First-principles data

[RPA@r2SCAN] NaInSiO4 (No. 82): ΔEf = -2.30 eV atom⁻¹
[GGA-PBEsol] LaAgSeS (No. 156): ΔEf = -1.31 eV atom⁻¹